Calculated properties

RuB in P-6m2, +2.4% biaxial strain in the (11-20) plane | HLE17 | density of states N(E) averaged over approximately E$_F$ ± 0.2 eV: 0.328 states/eV per atom | average Fermi velocity: 5.942 10⁵ m/s
BaMnN3 in Cmcm | HSE06 | density of states N(E) averaged over approximately E$_F$ ± 0.2 eV: 0.221 states/eV per atom